Computed values

compound	space group	theory	atomic volume [Å³/atom]
Cu2K4Te2S	C2/c	DFT-r2SCAN	35.0